At the Stillinger-Weber (force field) level, Cd₃ZnS₃Te in #156 (+3% equibiaxial strain in (0001), other strain components zero) shows a lowest ω_opt(Γ) (< 0 if imaginary) of 44.42 cm^-1.

According to PBEsol, MnPtCu₂ in #139 (+3% [110] uniaxial strain) has a lowest ω_opt(Γ) (< 0 if imaginary) of 155.3 cm^-1.

At the MACE-MPA-0 (machine-learned potential) level, CaSc₂TiO₆ in #146 shows a lowest ω_opt(Γ) (< 0 if imaginary) of 158.6 cm^-1.

According to HSE06, chalcopyrite CuGaS₂ (biaxial ε_∥ = +1.5%, (001) plane) has a lowest ω_opt(Γ) (< 0 if imaginary) of 78.56 cm^-1.

At the rVV10 level, Cu2VTeS3 in Cm (+1.5% biaxial strain in the (001) plane) shows a lowest ω_opt(Γ) (< 0 if imaginary) of 72.71 cm^-1.

At the HSE06 level, MoNi₂Al in #123 (+4.5% [110]/[001] shear strain) shows a lowest ω_opt(Γ) (< 0 if imaginary) of 149.8 cm^-1.

According to PBEsol, RbClF in #139 has a lowest ω_opt(Γ) (< 0 if imaginary) of 45.45 cm^-1, a direction-averaged optical dielectric constant of 2.679, a direction-averaged n(0) of 1.637 and a n_e − n_o of 0.449.

According to SevenNet-l3i5 (machine-learned potential), LiLu₂RuO₆ in #14 has a lowest ω_opt(Γ) (< 0 if imaginary) of 62.14 cm^-1.